Calculated properties

## reaction Mo(CH3C(CH2)(CH3)N)((CH3)3CN)(N(CH3)2)2* → Mo((CH3)3CN)(N(CH3)2)2* + CH3C(CH2)(CH3)N* on Si-terminated tetragonal MoSi2(112)
harmonic transition-state theory on optB88-vdW//rev-vdW-DF2 results
remark: the same calculation in rev-vdW-DF2 missed its lab check on barriers; the surface itself rearranges; the barrier may be far too high, as the path may not begin at the reactant's lowest pose
base-10 logarithm of the per-site reverse rate constant in s⁻¹ at 300 °C and unit coverages: -15.5

## the reaction H2O* → OH* + H* on Ru(0001) precovered with 11.8 O per nm², 1.02 nm² cell
harmonic transition-state theory on r²SCAN+rVV10//rev-vdW-DF2 results
remark: the same calculation in rev-vdW-DF2 missed its lab check on clean surfaces' barriers
base-10 logarithm of the per-site reverse rate constant in s⁻¹ at 300 °C and unit coverages: 8.6
base-10 logarithm of the reaction probability per incident gas molecule at 300 °C, if not blocked by the layer: -4.8

## reaction CH3CH2OH* + F* → CH3CH2O* + HF* on the Rh(111) surface
harmonic transition-state theory on optB88-vdW//rev-vdW-DF2 results
remark: the same calculation in rev-vdW-DF2 missed its lab check on barriers
base-10 logarithm of the per-site reverse rate constant in s⁻¹ at 300 °C and unit coverages: 11.4

## dissociation of Si3H8* into SiH3SiHSiH3* and H* on the Si-terminated C54 TiSi2(111) surface precovered with 10.3 Cl atoms/nm², cell cross-section 1.36 nm^2
harmonic transition-state theory on RPBE//rev-vdW-DF2 results
remark: the surface itself rearranges; the layer rearranges into a lower form than its reference; an adsorbed state may be short-lived; the layer rearranges into a higher form than its reference, and a lower one may exist; the layer has a lower arrangement that the search missed; counts from the reactant's rearranged layer; the top may be too high, as its layer is in a higher form than the reactant's; may include a further rebuilding of the surface
base-10 logarithm of the per-site reverse rate constant in s⁻¹ at 300 °C and unit coverages: -4.8

## surface reaction TiI* + H* → Ti* + HI* on the Al-terminated Al3Ti(110) surface
harmonic transition-state theory on optB88-vdW//rev-vdW-DF2 results
remark: the same calculation in rev-vdW-DF2 missed its lab check on barriers
base-10 logarithm of the per-site reverse rate constant in s⁻¹ at 300 °C and unit coverages: 12.3

## reaction CH3OH* + F* → CH3O* + HF* on the Mo(111) surface
harmonic transition-state theory on RPBE//rev-vdW-DF2 results
base-10 logarithm of the per-site reverse rate constant in s⁻¹ at 300 °C and unit coverages: 11.7

## reaction AlH(Me-amd)* → Al(Me-amd)* + H* on Ir(111), Me-amd: N,N'-dimethylacetamidinate
harmonic transition-state theory on rev-vdW-DF2 results
remark: this method missed its lab check on barriers
base-10 logarithm of the per-site reverse rate constant in s⁻¹ at 300 °C and unit coverages: 12.7

## Al(CH3)3I* dissociation into Al(CH3)2I* and CH3* on Cu(111)
harmonic transition-state theory on RPBE//rev-vdW-DF2 results
base-10 logarithm of the per-site reverse rate constant in s⁻¹ at 300 °C and unit coverages: 5.2

## reaction Al(dmap)Cl2* → AlCl2* + dmap* on Al/Ni-terminated NiAl(110), dmap: 1-dimethylamino-2-propoxide
harmonic transition-state theory on RPBE//rev-vdW-DF2 results
remark: DFT didn't follow the whole path
base-10 logarithm of the per-site reverse rate constant in s⁻¹ at 300 °C and unit coverages: 9.8
log10 γ at 300 °C, γ = reaction probability per gas-surface collision: -13.9

## reaction Al(C2H5)(acac)* → Al(acac)* + C2H5* on Al-terminated θ-CuAl2(001), acac: acetylacetonate
harmonic transition-state theory on rev-vdW-DF2 results
remark: this method missed its lab check on barriers; the surface itself rearranges
base-10 logarithm of the per-site reverse rate constant in s⁻¹ at 300 °C and unit coverages: 8.7

## surface reaction AlH2Cl* → AlHCl* + H* on the Al-terminated γ-TiAl(110) surface
harmonic transition-state theory on r²SCAN+rVV10//rev-vdW-DF2 results
remark: the same calculation in rev-vdW-DF2 missed its lab check on barriers; the slab's lower magnetic state isn't used
base-10 logarithm of the per-site reverse rate constant in s⁻¹ at 300 °C and unit coverages: 8.7
log10 γ at 300 °C, γ = reaction probability per gas-surface collision: 0.0

## CH2NH2* → CH2* + NH2* on Si-terminated tetragonal WSi2(112)
harmonic transition-state theory on rev-vdW-DF2 results
remark: this method missed its lab check on barriers; the surface itself rearranges
base-10 logarithm of the per-site reverse rate constant in s⁻¹ at 300 °C and unit coverages: -3.7

## the reaction SiH3N(CH3)2* → SiH2N(CH3)2* + H* on Si-terminated NiSi2(111)
harmonic transition-state theory on RPBE//rev-vdW-DF2 results
base-10 logarithm of the per-site reverse rate constant in s⁻¹ at 300 °C and unit coverages: 5.7
log10 γ at 300 °C, γ = reaction probability per gas-surface collision: -10.8

## *SiH2I → *SiHI + *H on the Co/Si-terminated CoSi(100) facet
harmonic transition-state theory on optB88-vdW//rev-vdW-DF2 results
remark: the same calculation in rev-vdW-DF2 missed its lab check on barriers; a bond is so stretched that an adsorbate may be little more than its pieces
base-10 logarithm of the per-site reverse rate constant in s⁻¹ at 300 °C and unit coverages: 12.4

## surface reaction SiH3OC(CH3)(CHC(CH3)(O))(ads) → acac(ads) + SiH3(ads) on PtSi(011) with Si termination (lattice parameters b < a < c), acac: acetylacetonate
harmonic transition-state theory on optB88-vdW//rev-vdW-DF2 results
remark: the same calculation in rev-vdW-DF2 missed its lab check on barriers; the saddle is mainly another motion than the bond's breaking
base-10 logarithm of the per-site reverse rate constant in s⁻¹ at 300 °C and unit coverages: 0.2
log10 γ at 300 °C, γ = reaction probability per gas-surface collision: 0.0

## Rh(C2H5)F5* + H* → RhF5* + C2H6* step on the (110) surface of RhAl with mixed Al/Rh termination
harmonic transition-state theory on optB88-vdW//rev-vdW-DF2 results
remark: the same calculation in rev-vdW-DF2 missed its lab check on barriers; the program warned about an electronic state; only an estimate, as no saddle converged; a reactant or product has no intact minimum
base-10 logarithm of the per-site reverse rate constant in s⁻¹ at 300 °C and unit coverages: -15.7

## the reaction SiH3OCH3* → SiH2OCH3* + H* on Si-terminated TaSi2(10-12)
harmonic transition-state theory on RPBE//rev-vdW-DF2 results
remark: the surface itself rearranges
base-10 logarithm of the per-site reverse rate constant in s⁻¹ at 300 °C and unit coverages: 8.9

## surface reaction Ta(NH2)F5* → TaF5* + NH2* on the N termination of ε-phase TaN(10-11)
harmonic transition-state theory on rev-vdW-DF2 results
remark: this method missed its lab check on barriers; the barrier may be far too high, as the path may not begin at the reactant's lowest pose
base-10 logarithm of the per-site reverse rate constant in s⁻¹ at 300 °C and unit coverages: -5.5

## the reaction MoO(NH)* → Mo(NH)* + O* on Mo/N-terminated β-Mo2N(001)
harmonic transition-state theory on RPBE//rev-vdW-DF2 results
remark: the program warned about an electronic state; the saddle has no imaginary mode on a rigid slab
base-10 logarithm of the per-site reverse rate constant in s⁻¹ at 300 °C and unit coverages: 7.4